DFT results

crystal, symmetry, case, theory, substitution energy E_sub [eV]
Al7AuLa2, "P4mm, #99", "Si substitutional on Al (Si_Al) (site 2 of 5), 1 in every 28 substituted", DFT-PBEsol, -0.1